With DFT-r2SCAN, we obtain for Ti2Sr3O6 (Imm2, orthorhombic) a mean atomic volume of 14 Å³/atom.
Calculations on BiSn2O6 (P42/mnm) with r²SCAN+rVV10 yield a mean atomic volume of 13 Å³/atom.
With DFT-r2SCAN, we obtain for Be2Ni2P (P3m1, trigonal) a mean atomic volume of 10 Å³/atom.
Calculations on PbHg2Te4 (I-4) with r²SCAN+rVV10 yield a mean atomic volume of 35 Å³/atom.